Crystal & Theory & Length of the C–O bond in the adsorbed state [Å] & Largest Al-I bond length inside the adsorbate [Å] \\
\hline
Al(CH3O)I2 adsorbed on Al-terminated D023-ZrAl3(110) & rev-vdW-DF2 & 1.44 & 2.73 \\